DFT results

According to GGA-PBEsol, cubic LiTaIrAl [F-43m] (under 8 GPa pressure) has an average volume per atom of 13.7 Å³ per atom.
According to r²SCAN, orthorhombic ordered In0.25Al0.75As0.25Sb0.75 [Amm2] has an average volume per atom of 29.1 Å³ per atom.
According to OFR2, tetragonal RhAg2Zn4 [I4/mmm] has an average volume per atom of 15.7 Å³ per atom.
At the r²SCAN level, monoclinic InGa3As3N [Pm] shows an average volume per atom of 20.7 Å³ per atom.